Simulation summary

- Ga$_{4}$B$_{2}$As$_{3}$Sb$_{3}$ [P3m1]: DFT-PBEsol formation energy from the elements 0.2 eV per atom